1. divanadium nitride (V2N) in P-31m, iron dopant on a vanadium site (Fe_V): RPBE on r2SCAN geometries local magnetic moment on Fe 2.08 μB
2. niobium diboride (NbB2) in P6/mmm, interstitial iron (Fe_i) diffusion: r2SCAN m_Fe, lowest-energy state 0 μB, defect-induced volume change upon relaxation, lowest-energy state 16.6 Å^3, minimum Fe-B distance in the ground state 1.91 Å